Crystal & Space group & Theory & Formation energy [eV/atom] \\
\hline
ordered In0.2Al0.8P & I-4, no. 82 & PET-OMAD-S (machine-learned potential) & -0.49 \\
Sr2PbSe3 & P-3m1 & DFT-LDA & -1.57 \\
WNb3S8 & C2/m, no. 12 & r2SCAN+D3(BJ) & -1.11 \\
Zr2Hf2As & P-3m1, no. 164 & BLYP & -0.24 \\
PdNi2Sc9 & Immm, no. 71 & BEEF-vdW & -0.29 \\
Sc2AuO2 & I4/mmm & optB88-vdW & -2.78 \\
V2TiC2 & R-3m, no. 166 & TPSS & -0.73 \\
Al3Cu4Ti & I4/mmm, no. 139 & r2SCAN meta-GGA & -0.24 \\